Simulation summary

Calculations on the neutral V_Zn defect in a sheet of PbTe2Zn (36 atoms per supercell) with HISS (remark: doubtful) yield an electron affinity (EA) of 6.02 eV.
With r2SCAN+rVV10, we obtain for the neutral V_Sc defect (site 4 of 4) in Al2InN7Sc4 [Cm, no. 8] (42-atom cell, μi = μi(pure element)) a defect formation energy of 9.49 eV.